Simulation summary

According to rVV10, CaMnCl6 [C2] has a net spin moment of 0.38 Bohr magnetons per atom.

At the HSE06 level, Hf₃TiRh₂ [P4mm] (remark: without LO-TO splitting) shows a highest phonon wavenumber at q = 0 (without LO–TO splitting) of 271 cm-1.

According to PET-OMat-S (machine-learned potential), KMg₂Cd₂Sb₃ [R3̄m] has a wavenumber of the lowest-lying optical phonon at the Brillouin zone centre (negative if imaginary) of 31.16 cm-1.

At the HSE06 level, YNiHgSi₂ [I4̄m2] shows a formation energy per atom of -0.46 eV/atom.

At the r2SCAN+rVV10 level, Ca2FeO3 [P-3m1] shows a net spin moment of 0.67 Bohr magnetons per atom.

According to r2SCAN+rVV10, PdAl [P213] has a DOS near E_F (about ±0.2 eV) of 0.254 states/eV per atom.

According to LDA, Ti₃In [I4/mmm] has a mean atomic volume of 16.8 Å³/atom.

At the SCAN level, anti-ReO3-type sodium nitride shows a DOS near E_F (about ±0.2 eV) of 0.667 states/eV per atom and a mean Fermi velocity ⟨v_F⟩ of 1.237 10⁵ m/s.

According to PET-OMAD-S (machine-learned potential), ZrSiC₂ [P3m1] has a modulus of rigidity (Hill average) of 53.39 GPa, a Hill-averaged Young's modulus of 143.9 GPa, a single-crystal elastic constant C11 of 270.0 GPa, a single-crystal elastic constant C12 of 84.34 GPa, a single-crystal elastic constant C13 of 118.1 GPa and a single-crystal elastic constant C33 of 235.1 GPa.

According to SOGGA, Ag₄Si [I4̄2m] (remark: doubtful: it includes the strain energy of another functional's geometry) has a formation energy per atom of 0.07 eV/atom.

According to LDA, ZrPtZnIn [F4̄3m] (remark: doubtful: it includes the strain energy of another functional's geometry) has a formation energy per atom of -0.58 eV/atom.

According to GGA-PBEsol, Nb₂AlN [R3̄m] has a wavenumber of the lowest-lying optical phonon at the Brillouin zone centre (negative if imaginary) of 103.5 cm-1, a phonon-limited basal-plane resistivity at 300 K of 59.04 μΩ cm, a c-axis resistivity due to electron-phonon scattering at 300 K of 199.8 μΩ cm, an electron-phonon coupling strength λ of 0.782 and an average distance an electron travels between collisions at 300 K of 1.942 nm.

According to LDA, Cs5AuO2S [P4/mmm] has a single-crystal elastic constant C33 of 65.45 GPa, a single-crystal elastic constant C44 of 5.13 GPa, a Poisson's ratio (Hill) of 0.354, a polycrystalline longitudinal elastic wave velocity v_l of 2.765 km s⁻¹, a polycrystalline transverse sound velocity of 1.315 km s⁻¹ and an elastic Debye temperature θ_D of 136.6 K.

According to r²SCAN, Au₄AgIn [C2/m] ([001] axis strained uniaxially by +0.8%) (remark: without LO-TO splitting) has a highest phonon wavenumber at q = 0 (without LO–TO splitting) of 147 cm-1.

According to TPSS, CsNaO [P4/nmm] has a m_e* of 0.39 m0.

At the HSE06 level, Ag2Ga2SSe3 [C2] (+0.8% biaxial strain in the (001) plane) shows a wavenumber of the lowest-lying optical phonon at the Brillouin zone centre (negative if imaginary) of 32.20 cm-1.